* InPt4Pd3 [C2/m, no. 12]: r²SCAN plasma energy 4.50 eV, r.m.s. Fermi speed 3.38 ×10⁵ m/s, ρ0λ product 9.69 ×10⁻¹⁶ Ω m², plasma frequency along the direction where it is lowest 4.07 eV, max. plasma freq. 5.02 eV, product of resistivity and electron mean free path along the most favourable axis 8.09 ×10⁻¹⁶ Ω m²